Within r2SCAN, an In atom (neighbours O at 2.06, 2.06, 2.11 and 2.14 Å; nearest metal Ga at 3.02 Å; 2.18 Å from the defect) at an O vacancy (charge +1; the missing O was bonded to 3 In; nearest metals In at 1.9 Å, In at 2.0 Å, In at 2.2 Å, Zn at 3.1 Å and In at 3.2 Å) in amorphous InGaZnO4 (a-InGaZnO4) (remark: not checked against measurements; a learned potential made the glass; it may ionize in a larger cell; this method's Ga and In couplings were 30 to 70% too small in two measured radicals; the isotropic part lacks core polarization; this form is never the stable one in HSE06) is found to have a ¹¹⁵In isotropic hyperfine coupling constant of 246 MHz, an A_min(¹¹⁵In) (hyperfine principal value of smallest magnitude) of 237 MHz, an A_mid(¹¹⁵In) (hyperfine principal value of intermediate magnitude) of 239 MHz and a ¹¹⁵In HFCC (largest-magnitude principal component) of 261 MHz.